| compound | space group | case | functional | remark | result |
|---|---|---|---|---|---|
| Ca₃NiIn₃Ge₂ | P6̄2m | - | LDA | - | density of states N(E) averaged over approximately EF ± 0.2 eV 0.295 states/eV per atom |
| WMoSSe₃ | Pm | 2D form, 1 monolayer | LDA | doubtful: it includes the strain energy of another functional's geometry | heat of formation -0.72 eV atom⁻¹ |